Crystal  Symmetry  System  Theory  Remark  Result  experimental value
GeSiN2O  P21  (100) surface, 4.8 Å film  PBE0@PBE  -  theoretical smallest direct gap 4.943 eV  -
ordered Ge0.5Si2.5N4  I-4  S_N (next to 1 Ge and 2 Si), 1 of 16 replaced  PW91  doubtful: it includes the strain energy of another functional's geometry  substitution energy 4.46 eV  -
CN5Nb3Ta3  P4mm  -  r2SCAN  -  density of states within about 0.4 eV of the Fermi level 0.379 states/eV per atom  -
TaNbN2  P-6m2  (11-20) surface, 5.9 Å film  PBEsol  -  mean distance to the nearest neighbour 2.058 Å; distance between the film's outermost nuclei 4.359 Å; shortest distance between two atoms 1.992 Å  -
C5Si3Ti2  Cm  B_C (site 1 of 5), 1 of 15 replaced  PBEsol  -  lattice constant a 10.54 Å; lattice constant b 3.179 Å; lattice constant c 7.808 Å; mean distance from the doped site to its 4 nearest neighbours 2.029 Å; change in volume per atom 1.193 %  -
ordered Sb2Se1.5Te1.5  P-1  I_Te (3-fold site), 1 of 9 replaced  PBEsol  -  substitution energy 0.05 eV  -
ScGaIn2O6  R3  -  LDA  doubtful  hole mass (harmonic mean over directions) 1.928 m_e  -
Al2AsIn2Sb3  Cmm2  -  PET-OMat-S (machine-learned potential)  -  volume 31.4 Å³ per atom  -
2H-SeZn  -  -  PET-OMat-S+D3(BJ) (machine-learned potential)  -  formation energy -0.65 eV per atom  SeZn (F-43m): formation enthalpy -163.2 kJ/mol, or -0.8457 eV/atom (298 K)
AuI4Li  P21/c  sheet, 1-layer-thick film  PBE+D3(BJ)  doubtful  electron effective mass 1.37 electron masses  -
(10-10) PtSn2Zn surface  P-3m1  15.2 Å slab  r2SCAN  doubtful: it includes the strain energy of another functional's geometry  surface energy 0.73 J/m²  -
FePtSi2  P21  (001) surface, 9.4 Å film  SCAN  doubtful  work function 5.04 eV  -
(001) FeS4Ti2 surface  C2/m  5.1 Å slab  SevenNet-0 (machine-learned potential)  -  surface energy 1.33 J/m²  -
CaSiGe  R3m  (11-20) surface, 11.7 Å film  r2SCAN  -  density of states within about 0.2 eV of the Fermi level 0.233 states/eV per atom  -
(110) half-Heusler BiLuPt surface  -  6.9 Å slab  PBE  doubtful: it includes the strain energy of another functional's geometry  surface energy 0.97 J/m²  -
(010) Al2In3P4Sb surface  Cm  4.1 Å slab  PBE  doubtful: it includes the strain energy of another functional's geometry  surface energy 0.47 J/m²  -
CoGeIrSi  P21  -  PET-OMat-S (machine-learned potential)  -  lowest optical phonon at the zone centre (negative if imaginary) 73.02 cm⁻¹  -
(111) L12 Cu3Pd surface  -  10.6 Å slab  PBEsol  doubtful  density of states within about 0.2 eV of the Fermi level 0.303 states/eV per atom  -
Mo6S8Sn  R-3  Cl_S (3-fold site), 1 of 16 replaced  PET-MAD-S 1.6 (machine-learned potential)  -  substitution energy -0.43 eV  -
(010) AlMo3 surface  Immm  8.8 Å slab  PBEsol  -  mean distance to the nearest neighbour 2.619 Å; distance between the film's outermost nuclei 6.615 Å; shortest distance between two atoms 2.575 Å  -
Sb3ScSe2Te4  -  sheet  revPBE  doubtful  electron affinity 3.81 eV  -
Au  Im-3m  (111) surface, 13.1 Å film  PBE+SOC  -  work function 4.83 eV  Au (fcc, Fm-3m): work function 5.31 eV ((111) face)
(10-10) 6H-SZn surface  -  10.9 Å slab  r2SCAN  -  theoretical smallest direct gap 1.454 eV  bulk SZn (6H, P63mc): band gap 3.84 eV
(100) PtSi2Zr surface  Pmn21  4.1 Å slab  PW91  -  theoretical band gap 0.00 eV  -
(001) anatase HfO2 surface  -  5.3 Å slab  PBE  -  mean distance to the nearest neighbour 2.061 Å; distance between the film's outermost nuclei 3.674 Å; shortest distance between two atoms 2.051 Å  -
Se2Sn  -  Br_Se in a sheet, 7.14% Br substitution  HSEsol  doubtful  net spin moment of the cell 1 μB  -
L12 LaPd3  Pm-3m  neutral V_La, 32 atoms/cell  r2SCAN  doubtful  density of states within about 0.4 eV of the Fermi level 0.398 states/eV per atom  -
Al2As7Ga3In2  P1  -  PBEsol  -  lattice constant a 4.102 Å; lattice constant b 7.089 Å; lattice constant c 12.30 Å  -
GeO8SiSn2  Imm2  -  PBEsol  -  formation energy -1.91 eV per atom  -
As2CuNiSr  I-4m2  -  PBEsol  -  volume 17.6 Å³ per atom  -
AsP2Sb  P1  sheet, 4 layers thick  PBE+D3(BJ)  -  theoretical band gap 0.00 eV  -
ordered Al0.25Ga0.75N  Pm-3m  -  PBEsol  doubtful  mean electronic relative permittivity 7.278; long-wavelength refractive index (mean over directions) 2.698  -